According to r2SCAN, CdMg4Se3Te2 in Cm has a bulk modulus of 44 GPa.